Simulation summary

[r2SCAN+rVV10 with the RPA's correction] Si3As in P-3m1, neutral missing As atom: V_As formation energy (RPA-corrected) = 3.36 eV